We ran r²SCAN+rVV10 on YZnSi (P6$_3$/mmc) and found that its formation energy per atom is -0.7 eV/atom.
When LiTaCoH5 (Imm2) is calculated with DFT (r2SCAN), the formation energy per atom is -0.1 eV/atom.
We ran r²SCAN+rVV10 on MgZnGeSe$_4$ (I$\bar{4}$) and found that its formation energy per atom is -0.8 eV/atom.
When Sr$_2$HgN (P$\bar{3}$m1) is calculated with r²SCAN+rVV10, the formation energy per atom is -0.7 eV/atom.
We ran hybrid DFT (HSE06) on hexagonal Y2O2S (P-3m1) and found that its formation energy per atom is -3.4 eV/atom.
We ran rev-vdW-DF2 on GaGe$_2$Br$_4$F$_3$ (P$\bar{6}$m2) and found that its formation energy per atom is -1.2 eV/atom.
We ran DFT (r2SCAN) on KAlTiO4 (Pnn2) and found that its formation energy per atom is -3.0 eV/atom.
When PdAsS (Pnma) is calculated with DFT (r2SCAN), the formation energy per atom is -0.1 eV/atom.
We ran r²SCAN+rVV10 on cesium tetrabromoaluminate (CsAlBr$_4$) (Pnma) and found that its formation energy per atom is -1.6 eV/atom.
When LuBC (Cmcm) is calculated with DFT (PBE), the formation energy per atom is -0.5 eV/atom.
We ran DFT (PBEsol) on RbRuHgAs (P4/nmm) and found that its formation energy per atom is -0.3 eV/atom.
We ran DFT (r2SCAN) on Nb$_4$AlC$_3$ MAX phase and found that its formation energy per atom is -0.7 eV/atom.